Computed values

## Al1 Re2 Sb1 Y2 in No. 38, (010) face, 4.2 Å thick
DFT (PBE) results
work function: 3.6 eV

## N3 Ti1 Zr2 in No. 164, nitrogen-site fluorine (next to 3 Ti and 3 Zr), 16.7% F substitution
DFT (PBEsol) results
remark: doubtful
change in volume per atom: 14.74 %